Calculated properties

At the SevenNet-l3i5 (machine-learned potential) level, the magnesium ruthenium cobalt germanide MgRuCoGe in F-43m, no. 216 shows a lowest optical phonon at the zone centre (negative if imaginary) of 128.7 cm⁻¹.